Q: What does r2SCAN give for Y₃CS₂ [C2/m]?
A: The permittivity at 633 nm (ε1) is 5.2 and the permittivity at 633 nm (ε2) is 2.0.

Q: What does r2SCAN give for Zr₂Ru₅B₂P [P4/mbm]?
A: The electrons per atom (filled shells, Zr 4d) is 2.9, the band centre from the Fermi level (filled shells, Zr 4d) is -3.00 eV, the electrons per atom (filled shells, Ru 4d) is 7.3, the band centre from the Fermi level (filled shells, Ru 4d) is -2.95 eV, the electrons per atom (filled shells, B 2p) is 2.4 and the band centre from the Fermi level (filled shells, B 2p) is -4.30 eV.